1. gas-phase reaction TaF4(OtBu) → TaF3(OtBu) + F: PBE0-D3(BJ) r(Ta-F), leaving ligand, reactant geometry 1.890 Å, summed Wiberg-Mayer bond order to the departing ligand 0.75, relaxed force constant of the breaking bond 390 N/m, QTAIM charge of the leaving ligand in the reactant -0.69 e, electronic dissociation energy with fragments kept at their geometries in the reactant 673 kJ mol⁻¹
2. isolated neutral P–Se atom pair, lowest electronic state found: scalar-relativistic r2SCAN relative energy E$_{rel}$ of the second-lowest vs. the lowest electronic configuration found at 0.6 Å 0.33 eV, relative energy E$_{rel}$ of the second-lowest vs. the lowest electronic configuration found at 0.7 Å 0.43 eV, relative energy E$_{rel}$ of the second-lowest vs. the lowest electronic configuration found at 0.8 Å 0.92 eV
3. amorphous-phase In$_2$O$_3$, reaction In-O + HF → In-F + H-O of one molecule with one In-O bond, at one 2.24 Å bond picked for a low transition state, with the attacked In bonded to 5 O, and the leaving O to 4 In at angles of 97°, 101° and 135° to the bond: r2SCAN on r2SCAN+rVV10 geometries (remark: the same calculation in r2SCAN+rVV10 missed its lab check on reaction energies; a learned potential made the glass; other bonds change too; the search is unsure in glasses with a metal; the molecule falls apart with no barrier) energy of reaction from the separated gas molecule and glass, negative when energetically favored -0.60 eV
4. near-interface C dangling bond (top-layer C_Si, three C–C back bonds) in model 4 of polar-face 4H-SiC/SiO$_2$, 0.9 Å into the 4H-SiC from interface 1, the Si face, (0001), of 4H-SiC against SiO2, total charge 0, reaction: C-H + HF → C-F + H2: HISS (remark: one path at one site in one model; an end point may not be fully relaxed; not checked against measurements) ΔE$_{IS}$ relative to a lone neutral passivated DB and HF gas 0.25 eV, final-state energy relative to the isolated neutral passivated site and gas-phase HF 1.34 eV, energy of the separated products relative to the separated reactants 1.11 eV
5. Sc-substituted wurtzite GaN (16.7% cation-site substitution), (0001) film at -2% biaxial strain, one quasi-random Ga40Sc8N48 cell, uniform polarization reversal through the layered hexagonal structure: LDA ferroelectric polarization P$_s$ along c, half of the total reversal 2P_s 137.8 μC/cm²
6. isolated neutral Kr–Ag atom pair, lowest electronic state found, spin-unrestricted: scalar-relativistic r2SCAN expectation value of the S² operator with the atoms 0.3 Å apart 0.75, expectation value of the S² operator with the atoms 0.35 Å apart 0.75, expectation value of the S² operator with the atoms 0.4 Å apart 1.76, expectation value of the S² operator with the atoms 0.45 Å apart 3.75, expectation value of the S² operator with the atoms 0.5 Å apart 3.76, expectation value of the S² operator with the atoms 0.6 Å apart 0.76
7. bare Ir(111), Cl atom (bonded to 3 Ir of the surface) of the adsorbed product of the step AlCl3 → AlCl2* + Cl*, coverage 0.98 per nm²: r2SCAN on r2SCAN+rVV10 geometries (remark: the product may have lower forms) Q$_{Bader}$ of Cl (ground state) -0.34 e, Q$_{Bader}$ of Cl (final state, incl. core-hole charge) 0.02 e, number of electrons gained by the adsorbate on core-hole formation from Bader analysis, which overestimates the charge transfer 0.67
8. zinc-blende GaAs (space group F-43m, no. 216), substitutional rhenium on the gallium site (Re$_{\mathrm{Ga}}$), net spin 1 μB at charge +1 and 0 μB at charge 0: r2SCAN (remark: from an extrapolated curve; such barriers missed their lab check, and real ones can be far lower) classical barrier to hole trapping by the defect in charge state 0, from configuration-coordinate curves 0.02 eV
9. one B atom on free-standing monolayer h-BN with a single B vacancy, where it lands: r2SCAN+rVV10 vertical distance from the central plane of the sheet 0.00 Å, B Bader charge 2.26 e, magnetic moment in the PAW sphere of B 0.00 μB, closest B···N contact distance between guest and sheet 1.44 Å, maximum displacement d$_{max}$ of any atom in the sheet 0.34 Å, total magnetic moment μ$_{tot}$ (spin contribution) 0.00 Bohr magnetons
10. gas-phase reaction Rh(hfac)(cod) → Rh(cod) + hfac, cod: 1,5-cyclooctadiene, hfac: hexafluoroacetylacetonato: r2SCAN-D4//PBE0-D3(BJ) (remark: not checked against measurements) BDE at 298 K 469.9 kJ mol⁻¹
11. rock salt Al0.75Sc0.25N with Y on 4.17% of the cation sites, stress-free, one quasi-random Al34Sc12Y2N48 cell: r2SCAN+rVV10 average effective coordination number of Al 5.8, mean bond length of aluminum atoms 2.070 Å, average effective coordination number of Sc 5.9, mean bond length of scandium atoms 2.163 Å, average effective coordination number of Y 5.9, mean bond length of yttrium atoms 2.225 Å
12. Ru(CH$_2$CHCHCH$_2$)(CO)$_3$* + O* → Ru(CO)$_3$* + CH$_2$CHCHCH$_2$O* on Ru(0001): RPBE//rev-vdW-DF2 (remark: this method puts whole depositions too far uphill) reaction energy at infinite separation of the adsorbed species 0.67 eV